Calculated properties

## LaLiCdAs2 (P3m1), +1.5% biaxial strain in the (0001) plane
SCAN results
electron effective mass: 0.20 m0

## C2N2Te2 (P212121), at 2 GPa
r²SCAN+D3(BJ) results
electron effective mass: 1.44 m0

## CsK2Au3Sb2 (R-3m)
WC results
electron effective mass: 0.18 m0

## trigonal YTaN2O (#154)
HLE17 results
electron effective mass: 0.54 m0

## orthorhombic BaSrZnBi2 (#36)
r²SCAN results
remark: doubtful: the gap is so narrow that the bands may be inverted
electron effective mass: 0.08 m0

## orthorhombic Al2SiO5 (#58)
GGA-PBEsol results
electron effective mass: 0.44 m0

## triclinic C16H4Cl4N4 (#2)
r²SCAN+D3(BJ)-ATM results
remark: doubtful
electron effective mass: 4.59 m0

## monoclinic Ag2HgZrS2Te2 (#5)
TASK results
electron effective mass: 0.42 m0

## alpha-tetrathiafulvalene (C6H4S4) (#14), at p = 1 GPa
r²SCAN+D3(BJ) results
remark: doubtful
electron effective mass: 1.21 m0

## ZnGeO3 (R-3c), on the lattice of ZnSnO3
r²SCAN results
electron effective mass: 0.12 m0

## monoclinic LiBiO2 (#11)
PBEsol+U+D3 results
electron effective mass: 0.69 m0

## alpha-V2O5 (Pmmn)
HISS results
electron effective mass: 3.23 m0

## monoclinic C28H14O6 (#14)
PBEsol+D3 results
electron effective mass: 2.61 m0

## monoclinic Bi2WO6 (bismuth tungstate) (#12), (100)-plane biaxial strain: -1%
GGA-PBEsol results
electron effective mass: 2.04 m0

## triclinic C18H10Cl2O2S2 (#2)
optB88-vdW results
remark: doubtful
electron effective mass: 5.86 m0

## triclinic Sn3Ge3Cl16 (#1), +4.5% axial strain in the [100] direction
DFT-LDA results
electron effective mass: 1.24 m0